First-principles data

[r²SCAN+rVV10] orthorhombic CsH₂I (Pmmn): me*[001] = 0.63 m_0, conduction-band effective mass along a = 1.4 m_0, me* along b = 1.6 m_0
[r2SCAN] monoclinic Sr₂MgGa₂As₄ (C2/m): stiffness coefficient c46 = 2.5 GPa
[r²SCAN+U] cubic Cs₂UI₆ (Fm3̄m): spacing between the uppermost valence band and the next one of like spin = 0.00 eV
[r²SCAN shifted to the HSE06 gap with spin–orbit coupling] rhombohedral AgScTe₂ (R3̄m): calculated absorption onset relative to the band gap = 0.74 eV, energy at which direct absorption first reaches 10 per micrometre = 1.98 eV, coefficient of direct absorption for 589 nm light = 18 per μm, ideal solar cell efficiency for a 0.5 μm thick absorber with direct absorption only = 12.3 %
[r²SCAN+rVV10 shifted to the HSE06 gap] monoclinic Cs₃PaCl₇ (Cm): static refractive index n(0) = 1.61, clamped-ion dielectric permittivity ε(∞) = 2.59, index of refraction at 589 nm = 1.63, zero-frequency electronic birefringence Δn(0) = 0.015, birefringence value (Δn) at λ = 589 nm = 0.017, reciprocal dispersive power = 48
[r²SCAN+U] CaMn(SeO4)2 (R-3): formation energy relative to the convex hull = 125 meV/atom, mass density = 4.18 g/cm³
[r2SCAN] orthorhombic TaCoIrPt (Pmmm): per-atom electron population of the occupied Ta(5d) states = 3.9, occupied Ta 5d band centre relative to EF = -3.94 eV, per-atom electron population of the occupied Co(3d) states = 7.8, occupied Co 3d band centre relative to EF = -2.38 eV, per-atom electron population of the occupied Ir(5d) states = 8.0, occupied Ir 5d band centre relative to EF = -3.70 eV
[r2SCAN] orthorhombic Sc₅Si₂Te₂ (Cmce): magnetisation μ0M = 0.12 T, electron spin polarisation at εF = -6 %
[r2SCAN] tetragonal LaYPt₄Ge₄ (P4mm): CIE L* = 73, redness (a*) = 8, CIELAB yellow-blue coordinate b* = 6, chroma in the CIE L*a*b* colour space = 10
[r2SCAN] monoclinic Y₆C₃S₂ (C2/m): magnetisation μ0M = 0.042 T, electron spin polarisation at εF = -32 %
[r2SCAN] cubic Ra₂EuRhO₆ (Fm3̄m): volume per atom = 15.3 A^3/atom
[r2SCAN] orthorhombic V₂RuIr (Amm2): shortest V–Ir distance = 2.54 Å, shortest V–Ru distance = 2.54 Å, V–V nearest-neighbor distance = 2.54 Å
[r²SCAN+rVV10] trigonal NaInTaCl₆ (P3̄1c): EFG Vzz (Cl) = 9.22 ×10²¹ V/m², EFG asymmetry parameter η at the Cl site = 0.28, Cl quadrupolar coupling constant CQ (absolute value) = 18.2 MHz, highest NQR transition frequency for Cl = 9.23 MHz
[r2SCAN] orthorhombic Fe₅ZnAl₆ (Cmmm): volume per atom = 12.9 A^3/atom
[r2SCAN] La2YbS4 (I-42d): shortest Yb–S distance = 2.85 Å, shortest La–S distance = 2.89 Å
[r2SCAN] CaRuN3 (P2/m): N_3d(EF) of Ca in states/(eV·Ca atom) = 0.13, N_4d(EF) of Ru in states/(eV·Ru atom) = 1.08, N_2p(EF) of N in states/(eV·N atom) = 0.21